DFT (r2SCAN) predicts that LaN2(010) surface (C2/c) (thickness t = 6.1 Å) has a density of electronic states g(E) within roughly 0.2 eV on either side of the Fermi level of 0.466 states/eV per atom.
DFT (r2SCAN) predicts that Ta6Al7(10-11) surface (R-3m) (thickness t = 13.1 Å) has a density of electronic states g(E) within roughly 0.2 eV on either side of the Fermi level of 0.601 states/eV per atom.
vdW-DF3-opt1 predicts that the (010) surface of La6PtSe5 (C2/m) (19.1 Å film) has a density of electronic states g(E) within roughly 0.2 eV on either side of the Fermi level of 0.701 states/eV per atom.
DFT (PBEsol) gives FeSi2 (Fm-3m) a density of electronic states g(E) within roughly 0.2 eV on either side of the Fermi level of 0.856 states/eV per atom and an average vF of 4.218 10⁵ m/s.
DFT (PBEsol) predicts that Y4ZnGa3(100) surface (Imm2) (thickness t = 4.0 Å) has a density of electronic states g(E) within roughly 0.2 eV on either side of the Fermi level of 1.036 states/eV per atom.
hybrid DFT (HSE06) predicts that the (11-20) surface of Sc4PtCu2Al (R-3m) (11.5 Å film) has a density of electronic states g(E) within roughly 0.2 eV on either side of the Fermi level of 0.582 states/eV per atom.
HSEsol+SOC predicts that CaY2Cu(110) surface (P4/mmm) (thickness t = 12.4 Å) has a density of electronic states g(E) within roughly 0.2 eV on either side of the Fermi level of 0.706 states/eV per atom.
DFT (PBEsol) gives Sc2Rh4Pt2B(101) surface (I4/mmm) (thickness t = 18.4 Å) a density of electronic states g(E) within roughly 0.2 eV on either side of the Fermi level of 0.877 states/eV per atom.
r2SCAN+D4 predicts that a sheet of ordered AgBr0.5Cl1.5 (Pm) (2 layers thick) has a density of electronic states g(E) within roughly 0.2 eV on either side of the Fermi level of 0.752 states/eV per atom.
HSEsol gives the (101) surface of Hf5CuZn4 (P4/mmm) (9.5 Å film) a density of electronic states g(E) within roughly 0.2 eV on either side of the Fermi level of 0.657 states/eV per atom.
r2SCAN+SOC gives Ba4Zn2In(10-11) surface (R-3m) (thickness t = 14.6 Å) a density of electronic states g(E) within roughly 0.2 eV on either side of the Fermi level of 0.916 states/eV per atom.
r2SCAN+rVV10 gives Sc2GeTe (P63/mmc) a density of electronic states g(E) within roughly 0.2 eV on either side of the Fermi level of 0.161 states/eV per atom.
DFT (r2SCAN) predicts that BaSrAg2Zn2(11-20) surface (P-3m1) (thickness t = 9.2 Å) (remark: doubtful) has a density of electronic states g(E) within roughly 0.2 eV on either side of the Fermi level of 0.500 states/eV per atom.
MS-PBEl gives a (100) film of CuZn2Al (approximately 9 Å thick, indexed in the ordered unit cell, with Au on the outermost Al sites) (remark: doubtful) a density of electronic states g(E) within roughly 0.2 eV on either side of the Fermi level of 0.263 states/eV per atom.
DFT (r2SCAN) predicts that V3W2Mo3(100) surface (Immm) (thickness t = 7.7 Å) has a density of electronic states g(E) within roughly 0.2 eV on either side of the Fermi level of 0.864 states/eV per atom.
vdW-DF2 predicts that ZrPt6Zn5(010) surface (Cmmm) (thickness t = 6.0 Å) has a density of electronic states g(E) within roughly 0.2 eV on either side of the Fermi level of 0.561 states/eV per atom.